We ran rev-vdW-DF2 on the reaction Ru(cymene)(chd)* → Ru(cymene)* + chd* on Ru(0001) precovered with 3.8 NH per nm² (1.59 nm² cell, chd: 1,3-cyclohexadiene, cymene: p-cymene) (remark: this method missed its lab check on clean surfaces' barriers; the path may rise further; any barrier to entering the layer is left out; only an estimate, as no saddle converged) and found that its energy of the transition state relative to the gas-phase reactant is 0.15 eV.